Calculated properties

With PBEsol on HSE06 geometries, we obtain for the Fe–B complex (Fe_{i}–B_{Si}) in silicon (Si) (charge +1, spin 2, about Cs symmetry, nucleus: Si with 1 B at 2.17 Å, 3 Si at 2.37 to 2.47 Å and 1 Fe at 2.54 Å, 2.54 Å from the atom with the most spin, mean of 2 alike) a local spin population from Voronoi analysis of 0.042 electrons.